Calculated properties

Formula & Symmetry & Theory & Lowest optical phonon at the zone centre (negative if imaginary) [cm⁻¹] \\
\hline
NaAgTe & P63/mmc & WC & -38.12 \\